DFT results

rutile TiO2 (space group P42/mnm), Mn on Ti's site, net spin 4 μB at charge +1 and 3 μB at charge 0 by HISS (remark: the same atoms are lower as another defect; depends on the cell's size; the host also self-traps holes; from an extrapolated curve; such barriers missed their lab check, and real ones can be far lower) -> classical hole capture barrier at charge 0 from the configuration coordinate diagram 0.07 eV, activation barrier for capture of a hole at charge 0, Marcus model 0.06 eV
Si on Ga's site with added H near the interface of Al2O3 on Al0.25Ga0.75N(0001), 3.4 Å into the Al0.25Ga0.75N from interface 1, the Ga face, (0001), of Al0.25Ga0.75N against Al2O3 by DFT-HSE06 (remark: one site in one model) -> net spin polarization N↑ − N↓ in charge state 0 0.00 Bohr magnetons
ordered Hf0.5Zr0.5O2 (space group Pc, #7), (Ti_Hf–C_O) defect complex, polar orthorhombic phase, Hf and Zr in alternate (001) planes, charge -1, spin 1/2, on the O site with 2 Hf and 1 Zr at a mean 2.11 Å, about C1 symmetry, nucleus: O with 2 Zr at 2.03 to 2.15 Å and 1 Hf at 2.11 Å, 2.93 Å from the atom with the most spin by r2SCAN on HSE06 geometries (remark: this charge is never the stable one) -> electric quadrupole interaction constant eQV_zz/h of O-17 1.51 MHz, site spin magnetisation (Voronoi-cell integration) 0.017 electrons
Si40O70 model of amorphous SiOₓ with x = 1.75, one N2 molecule by transition-state theory on PBE0-D3(BJ) on r2SCAN+rVV10 geometries (remark: not checked against measurements; the glass is a bond-switching model; uncertain by an order of magnitude or more; a real film may be far more permeable) -> log10 permeability in mol/(m s Pa) at 25 °C (dilute-gas limit, median of 5 cells) -34.4, log10 permeability in mol/(m s Pa) at 200 °C (dilute-gas limit, median of 5 cells) -27.3, log10 permeability in mol/(m s Pa) at 400 °C (dilute-gas limit, median of 5 cells) -23.6, log10 permeability in mol/(m s Pa) at 900 °C (dilute-gas limit, median of 5 cells) -19.8
non-crystalline In–Ga–Zn oxide with [In]:[Ga]:[Zn] = 3:1:1, O atom (bonded to 2 In and 2 Zn at 1.91 to 2.24 Å), defect-free, quenched sample 8 by HSE06 on r2SCAN geometries (remark: such values missed their lab check; a learned potential made the glass) -> ¹⁷O quadrupole coupling constant (C_Q) 2.49 MHz
amorphous gallium-zinc oxide (2:1 Ga:Zn), Ga atom (neighbours O at 1.84, 1.90, 2.04 and 2.18 Å; H at 1.55 Å; nearest metal Ga at 2.85 Å; 1.55 Å from the defect) at an O vacancy holding one H (charge -1; as H on metal; the missing O was bonded to 3 Ga; nearest metals Ga at 1.7 Å, Ga at 1.8 Å, Ga at 2.2 Å, Zn at 2.9 Å and Ga at 3.1 Å) by LAK on r2SCAN geometries (remark: such values missed their lab check; a learned potential made the glass; metals trap two of the electrons) -> ⁷¹Ga C_Q 25.7 MHz, electric field gradient asymmetry parameter 0.46
amorphous gallium-zinc oxide (1:1 Ga:Zn), O atom (neighbours Ga at 1.84 Å (which has 4 O), Ga at 1.85 Å (3 O), Ga at 1.89 Å (5 O); 3.17 Å from the defect) at an O vacancy holding one H (charge 0; as H on metal; the missing O was bonded to 2 Ga and 1 Zn; nearest metals Ga at 1.7 Å, Ga at 1.9 Å, Zn at 2.3 Å, Zn at 3.0 Å and Zn at 3.3 Å) by LAK on r2SCAN geometries (remark: a learned potential made the glass; it may ionize in a larger cell; this form is never the stable one in HSE06) -> atomic s spin population ρs in the PAW sphere 0.010 electrons, p-electron spin moment of the atom within its PAW sphere 0.042 electrons
4H-silicon carbide, (Be_Si–Al_Si) defect complex, 4H polytype, charge 0, spin 1/2, on the hexagonal site of Si and the quasi-cubic site of Si, about Cs symmetry, nucleus: Si with 4 C at 1.87 to 1.91 Å, 1.87 Å from the atom with the most spin, mean of 2 alike by r2SCAN on HSE06 geometries (remark: the ground state is unsure; may be spin-contaminated) -> site spin magnetisation (Voronoi-cell integration) -0.001 electrons
diffusion of the Ir self-interstitial along the coincidence interface of IrAl(110) with Ta-terminated WC-type TaN(0001), matched at 9:16 surface cells, rotated by 5.9°, TaN strained by -0.4% and -4.2% by RPBE (remark: the same calculation in r2SCAN missed its lab check; an idealized interface) -> energy change on moving the defect from bulk IrAl to the boundary (negative if energetically favourable) -2.94 eV
non-crystalline In–Ga–Zn oxide with [In]:[Ga]:[Zn] = 1:3:2, Zn atom (bonded to 4 O; 3.47 Å from the defect) at interstitial H (charge -1; as H on metal; nearest metals In at 1.9 Å, Ga at 1.9 Å, Zn at 2.0 Å, Ga at 3.1 Å and Ga at 3.3 Å) by HSE06 on r2SCAN geometries (remark: such values missed their lab check; a learned potential made the glass; usually not the lowest form at this charge) -> C_Q(⁶⁷Zn) -18.2 MHz
a Si dangling bond (backed by three C) with added Cl near the interface of Al2O3 on 4H-SiC(0001), 0.9 Å into the 4H-SiC from interface 1, the Si face, (0001), of 4H-SiC against Al2O3 by HISS (remark: one site in one model; shallow levels aren't counted; a lower structure may be missing) -> equilibrium defect charge for any Fermi-level position in the band gap of 4H-SiC 0.00 e
non-crystalline In–Ga–Zn oxide with [In]:[Ga]:[Zn] = 1:1:2, In atom (with a share of the trapped electrons; neighbours O at 2.23, 2.23 and 2.33 Å; nearest metal Zn at 2.84 Å; 2.91 Å from the defect) at interstitial H (charge -1; as a hydroxyl; nearest metals Ga at 2.3 Å, Ga at 2.4 Å, In at 2.8 Å, In at 2.8 Å and Zn at 2.9 Å) by LAK on r2SCAN geometries (remark: such values missed their lab check, which had only other elements; a learned potential made the glass; it may ionize in a larger cell; metals trap two of the electrons, and in HSE06 such forms are almost never as stable as charge +1; includes a lasting rearrangement of the glass; the sign means little, as η is near 1) -> ¹¹⁵In quadrupole coupling C_Q (eQV_zz/h) -208 MHz, electric field gradient asymmetry parameter 0.91